Simulation summary

Q: What does r²SCAN give for TaV2Ge6 in C222?
A: The D(E) averaged from about 0.2 eV below to about 0.2 eV above EF is 0.494 states/eV per atom.